First-principles data

## RuRh6Pd (P4/mmm, No. 123)
hybrid DFT (HSE06) results
density of states within about 0.4 eV of the Fermi level: 0.885 states/eV per atom

## Zr2Zn3In3 (Pmmm)
r2SCAN+SOC results
density of states within about 0.4 eV of the Fermi level: 0.271 states/eV per atom

## Ni3RhAl8 (Pm-3m, No. 221)
vdW-DF-cx results
density of states within about 0.4 eV of the Fermi level: 0.452 states/eV per atom

## eta-carbide-type Ti3Cu3O, substitutional Ag on the Ti site (Ag_Ti), on 1 of 12 sublattice sites
DFT (PBEsol) results
density of states within about 0.4 eV of the Fermi level: 0.824 states/eV per atom

## Cu3SbTe4 (Pmn2_1, No. 31), substitutional Bi on the Sb site (Bi_Sb), on 1 of 4 sublattice sites
hybrid DFT (HSE06) results
density of states within about 0.4 eV of the Fermi level: 0.274 states/eV per atom

## Ru3CoNi2Al6 (Amm2, No. 38), substitutional Au on the Ru site (Au_Ru) (next to 8 Al, 2 Co, 1 Ni and 3 Ru), on 1 of 6 sublattice sites
vdW-DF3-opt2 results
density of states within about 0.4 eV of the Fermi level: 0.381 states/eV per atom

## Sb10Se3 (R-3m, No. 166), neutral Se vacancy (V_Se) (3-fold site), 52-atom host supercell
r2SCAN+D3(BJ)-ATM results
density of states within about 0.4 eV of the Fermi level: 0.216 states/eV per atom

## BaPtGa3 (I4mm, No. 107)
HSE12 results
density of states within about 0.4 eV of the Fermi level: 0.382 states/eV per atom

## Pd3CuSe6 (R3), Cl substituting for Se (site 1 of 2), 1 in 24
DFT (r2SCAN) results
density of states within about 0.4 eV of the Fermi level: 0.436 states/eV per atom

## NiAl (P-3m1, No. 164), neutral Al on the Ni site (Al_Ni) (next to 3 Al and 9 Ni), 54-atom host supercell
TASK results
density of states within about 0.4 eV of the Fermi level: 0.768 states/eV per atom
spin polarisation near the Fermi level: -45.85 %
largest spin moment on one atom: 0.751 μB

## La3Pd2CuAl3 (P31m, No. 157), substitutional Zr on the La site (Zr_La), on 1 of 9 sublattice sites
DFT (r2SCAN) results
density of states within about 0.4 eV of the Fermi level: 0.510 states/eV per atom

## Co2GaGe2 (P-3m1)
DFT (LDA) results
density of states within about 0.4 eV of the Fermi level: 0.406 states/eV per atom

## Ag (Fm-3m), Nb substituting for Ag, 1 in 27
SCAN+rVV10 results
remark: doubtful
density of states within about 0.4 eV of the Fermi level: 0.434 states/eV per atom

## Nb3V8Mo (P3m1, No. 156)
hybrid DFT (HSE06) results
density of states within about 0.4 eV of the Fermi level: 0.555 states/eV per atom

## Pt9CuSn2 (P4/mmm, No. 123)
HSEsol results
density of states within about 0.4 eV of the Fermi level: 0.530 states/eV per atom

## Pd2AgSn (Fm-3m, No. 225), substitutional Ni on the Pd site (Ni_Pd), Ni doping level: 12.5%
MS-PBEl results
density of states within about 0.4 eV of the Fermi level: 0.420 states/eV per atom

## Sc12In3Sn (P4/mmm, No. 123)
hybrid DFT (HSE06) results
remark: doubtful: the average over energy may be far from the value at the Fermi level itself, and can even change the other way
density of states within about 0.4 eV of the Fermi level: 1.268 states/eV per atom

## MgScZn3 (P2_1/m, No. 11), neutral Sc interstitial (Sc_i), 40-atom host supercell
hybrid DFT (HSE06) results
density of states within about 0.4 eV of the Fermi level: 0.384 states/eV per atom

## Sr2MgAu3Al4 (P-4m2, No. 115)
mBEEF results
density of states within about 0.4 eV of the Fermi level: 0.475 states/eV per atom

## NiAu7 (Fm-3m), Ag substituting for Au (next to 10 Au and 2 Ni), 1 in 28
r2SCAN+SOC results
remark: doubtful
density of states within about 0.4 eV of the Fermi level: 0.468 states/eV per atom

## Mg5Sc3 (Cmmm, No. 65)
DFT (LDA) results
density of states within about 0.4 eV of the Fermi level: 0.921 states/eV per atom

## ScZrSi (P4/nmm, No. 129)
vdW-DF-cx results
density of states within about 0.4 eV of the Fermi level: 0.805 states/eV per atom

## Sc2Cu4Ga3Al (P-4m2, No. 115), substitutional Ge on the Al site (Ge_Al), on 1 of 4 sublattice sites
DFT (PBEsol) results
density of states within about 0.4 eV of the Fermi level: 0.500 states/eV per atom

## Pt5Cu7 (C2/m, No. 12)
BEEF-vdW results
density of states within about 0.4 eV of the Fermi level: 0.627 states/eV per atom

## YSb4Te7 (P-3m1), Nb substituting for Sb (6-fold site), 1 in 12
r2SCAN+D3(BJ) results
density of states within about 0.4 eV of the Fermi level: 0.569 states/eV per atom

## Sb4As2TeSe3 (Cm, No. 8)
DFT (LDA) results
density of states within about 0.4 eV of the Fermi level: 0.145 states/eV per atom

## IrRh (Pmmn, No. 59), neutral Ir vacancy (V_Ir), 32-atom host supercell
DFT (PBEsol) results
density of states within about 0.4 eV of the Fermi level: 1.118 states/eV per atom

## CaZn2 (P6_3/mmc, No. 194), substitutional Al on the Zn site (Al_Zn) (6-fold site), on 1 of 24 sublattice sites
DFT (LDA) results
density of states within about 0.4 eV of the Fermi level: 0.459 states/eV per atom

## Ti4CuSe8 (I-4m2, No. 119), neutral C in an interstitial position (C_i), 26-atom host supercell
DFT (r2SCAN) results
density of states within about 0.4 eV of the Fermi level: 0.244 states/eV per atom

## Co8NiAg (P3m1), Pt substituting for Co (site 5 of 8), 12.5% Pt
optB86b-vdW results
density of states within about 0.4 eV of the Fermi level: 0.973 states/eV per atom
spin polarisation near the Fermi level: -62.31 %
net spin moment of the cell: 12.63 μB
largest spin moment on one atom: 1.781 μB

## Ba2In7Al (C222, No. 21)
DFT (PBEsol) results
density of states within about 0.4 eV of the Fermi level: 0.303 states/eV per atom

## 4Hb-TaSe2 (P63/mmc), Au substituting for Ta (site 2 of 2), 1 in 12
r2SCAN+D3(BJ) results
density of states within about 0.4 eV of the Fermi level: 0.544 states/eV per atom